Task: estimate the r2SCAN+U result for MnOF [C2/m, monoclinic].
Answer: bulk-to-shear modulus ratio 2.21, P-wave velocity VP 6.72 km/s, transverse elastic wave velocity vt 3.57 km/s, vm 3.99 km/s, characteristic Debye temperature Θ 531 K and glass limit of κ_lat 1.5 W/(m·K)

Q: What does r2SCAN + SOC give for Fr₂Ga₂SeS₃ [P1, triclinic]?
A: The valence-band spin splitting is 49 meV, the valence-band spin-splitting strength αv is 0.43 eV Å and the SOC-induced conduction-band spin splitting is 0.00 meV.

Q: What does r2SCAN+rVV10 give for Ga3AlSe4 [P63mc]?
A: The Ga–Ga nearest-neighbor distance is 2.43 Å, the minimum Al–Se interatomic distance is 2.44 Å and the minimum Ga–Se interatomic distance is 2.46 Å.

Task: estimate the r2SCAN meta-GGA result for CaZnSbH [P3m1].
Answer: Zn 3d electron count per atom (filled states) 10, Zn 3d-band center vs. VBM (occupied states) -7.63 eV, Sb 5s electron count per atom (filled states) 1.8, Sb 5s-band center vs. VBM (occupied states) -9.37 eV, Sb 5p electron count per atom (filled states) 4.8 and Sb 5p-band center vs. VBM (occupied states) -2.33 eV

Q: What does r2SCAN meta-GGA give for Mg₂AgGa [P4/mmm, tetragonal]?
A: The ΔHf is -0.16 eV atom⁻¹.

Task: estimate the r2SCAN meta-GGA result for L21 PrCu₂In.
Answer: ħω_p 4.31 eV, RMS Fermi velocity 6.53 ×10⁵ m/s and electrical resistivity times electron MFP 17.9 ×10⁻¹⁶ Ω m²

Q: What does r2SCAN+U give for rhombohedral La₂CoMnO₆?
A: The Mn 3d electron count per atom (filled states) is 4.8, the Mn 3d-band center vs. VBM (occupied states) is -4.28 eV, the O 2p electron count per atom (filled states) is 4.9 and the O 2p-band center vs. VBM (occupied states) is -3.01 eV.

Q: What does r2SCAN+rVV10 give for La5PdTe4 [I4/mmm]?
A: The La 5d electron count per atom (filled states) is 2.1, the mean energy of the filled lanthanum 5d states measured from the Fermi level is -2.72 eV, the La 4f electron count per atom (filled states) is 0.2, the mean energy of the filled lanthanum 4f states measured from the Fermi level is -2.23 eV, the Pd 4d electron count per atom (filled states) is 9.2 and the mean energy of the filled palladium 4d states measured from the Fermi level is -3.34 eV.

Q: What does r2SCAN meta-GGA give for NbNi₅ [Cmmm, orthorhombic] (remark: metallic, and in good metals electrons carry most of the heat)?
A: The bulk-to-shear modulus ratio is 2.42, the P-wave velocity VP is 6.14 km/s, the transverse elastic wave velocity vt is 3.17 km/s, the vm is 3.55 km/s, the characteristic Debye temperature Θ is 468 K and the glass limit of κ_lat is 1.4 W/(m·K).

Q: What does r2SCAN + SOC give for K₂SrBr₂Cl₂ [C2/m, monoclinic]?
A: The valence-band spin splitting is 0.00 meV, the valence-band spin-splitting strength αv is 0.00 eV Å, the SOC-induced conduction-band spin splitting is 0.00 meV and the spin-splitting parameter α of the conduction band is 0.00 eV Å.

Q: What does r2SCAN+rVV10 give for C₄H₈Br₂CdO₄Pb₂ [P1̄, triclinic]?
A: The second-order elastic constant C45 is 3.3 GPa, the second-order elastic constant C46 is 1.4 GPa and the second-order elastic constant C56 is 0.5 GPa.

Task: estimate the r2SCAN+rVV10 result for Ca₄BiNTe [Cmcm, orthorhombic].
Answer: shear elastic modulus 33.1 GPa, Young's modulus 81.3 GPa, Poisson coefficient 0.23, crystallographic density Dx 4.63 g/cc, hydrostatic bulk modulus 49.8 GPa and AU 0.41

Q: What does r2SCAN meta-GGA give for Th₅Sn₄ [P6₃/mcm, hexagonal]?
A: The Im ε_inter at ħω = 0.5 eV is 50, the Im ε_inter at ħω = 0.75 eV is 46, the Im ε_inter at ħω = 1 eV is 33, the Im ε_inter at ħω = 1.25 eV is 32, the Im ε_inter at ħω = 1.5 eV is 28 and the Im ε_inter at ħω = 2 eV is 23.

Task: estimate the r2SCAN+rVV10 result for Cs₂MnSe₂ [Ibam, orthorhombic].
Answer: density of states effective mass for electrons 0.40 m₀, 300 K effective density of conduction-band states NC 6.3e+18 per cm³, splitting between the lowest CB and the next like-spin CB 0.35 eV, mh* 5.9 m₀, valence band DOS mass 7.6 m₀ and effective DOS Nv (T = 300 K) 5.3e+20 per cm³

Q: What does r2SCAN+rVV10 give for La₂PbSb [Cmcm, orthorhombic]?
A: The product of resistivity and electron mean free path along the least favourable axis is 60.9 ×10⁻¹⁶ Ω m².

Q: What does r2SCAN+rVV10 shifted to the HSE06 gap give for MgAs₂S₄ [C2/m, monoclinic]?
A: The zero-frequency electronic refractive index is 2.90, the optical permittivity ε_opt is 8.39, the refractive index n (λ = 589 nm) is 3.06, the Δn (long-wavelength limit) is 0.513, the birefringence at 589 nm is 0.977 and the direct optical absorption onset E_onset at 1 μm⁻¹ is 1.11 eV.

Task: estimate the r2SCAN meta-GGA result for VGe₂ [I4/mcm, tetragonal].
Answer: ΔHf -0.07 eV atom⁻¹

Task: estimate the r2SCAN meta-GGA result for MgCd₂S₃ [Cmc2₁, orthorhombic].
Answer: electron effective mass 0.23 m₀

Q: What does r2SCAN meta-GGA give for Np2AsSe [P4/mmm]?
A: The minimum Np–As interatomic distance is 2.96 Å and the minimum Np–Se interatomic distance is 2.96 Å.

Q: What does r2SCAN meta-GGA give for Zr₂TaSi₂ [P4/mbm, tetragonal] (remark: metallic, and in good metals electrons carry most of the heat)?
A: The electronic thermal conductivity κe at 300 K estimated using the Wiedemann-Franz law is 48 W/(m·K), the bulk-to-shear modulus ratio is 1.43, the P-wave velocity VP is 6.36 km/s, the transverse elastic wave velocity vt is 3.83 km/s, the vm is 4.23 km/s, the characteristic Debye temperature Θ is 484 K and the glass limit of κ_lat is 1.2 W/(m·K).

Q: What does r2SCAN meta-GGA give for Ti₃Pd₄Al₂ [C2/m, monoclinic]?
A: The incompressibility is 157 GPa.

Task: estimate the r2SCAN+rVV10 result for CaLaN [P3m1].
Answer: Im ε_inter at ħω = 3 eV 1.4 and Im ε_inter at ħω = 5 eV 4.7

Task: estimate the r2SCAN meta-GGA result for the 121Sb Mössbauer spectrum of MgAg7Zn2Sb2 [Cmmm].
Answer: Sb isomer shift relative to InSb -0.89 mm/s, quadrupole coupling eQV_zz at the Sb site 1.79 mm/s, Sb-site Vzz -4.08 ×10²¹ V/m² and antimony electric field gradient (EFG) asymmetry parameter 0.28

Q: What does r2SCAN+U+rVV10 give for Rb₃Hg₂MnCl₉ [P3̄m1, trigonal]?
A: The Cl 3p electron count per atom (filled states) is 5.7 and the Cl 3p-band center vs. VBM (occupied states) is -2.47 eV.